DFT results

formula & space group & system & theory & remark & work function Φ [eV] \\
\hline
Ag2Sn & - & slab model of the (100) surface, approx. thickness 7 Å, Zr instead of the outermost Sn & DFT (PBEsol) & - & 3.74 \\
Hf2S3 & - & slab model of the (010) surface, around 11 Å in thickness & DFT (PBEsol) & - & 4.05 \\
CaPd2Sn (001) surface & #59 & t_film = 10.6 Å & r2SCAN meta-GGA & - & 2.88 \\
Co5Te6 (10-11) surface & #148 & t_film = 10.8 Å & DFT-LDA & - & 4.74 \\
TaPt2Pd (100) surface & #59 & t_film = 13.6 Å & HSE06 hybrid DFT & - & 4.95 \\
WAg (110) surface & #67 & t_film = 10.3 Å & OFR2 & - & 4.33 \\
Nb3ReSe8 & #8 & ultrathin sheet, 2L & r²SCAN+D3(BJ) & - & 5.37 \\
VTiSi4 (110) surface & #22 & t_film = 4.0 Å & DFT (PBEsol) & - & 4.04 \\
BaRh2Ge2 (101) surface & #139 & t_film = 7.9 Å & HSE06 hybrid DFT & - & 3.81 \\
BaRhCu2 (11-20) surface & #166 & t_film = 8.5 Å & rev-vdW-DF2 & - & 3.50 \\
CaY2Cu6 & P6/mmm & (10-10) surface, 18.8 Å film & DFT (PBEsol) & - & 3.72 \\
La2PdAgGe2 & P-6m2 & (11-20) surface, 8.8 Å film & HISS & - & 4.03 \\
CaMnRhP2 (100) surface & #119 & t_film = 7.9 Å & HSE06 hybrid DFT & doubtful & 3.80 \\
SrCa2Ga2 (100) surface & #139 & t_film = 14.5 Å & HSEsol & - & 2.76 \\
In2Te & - & slab model of the (110) surface, around 12 Å in thickness & DFT-LDA & - & 4.44 \\
SrMg2Rh (11-20) surface & #160 & t_film = 6.9 Å & HISS & - & 3.10 \\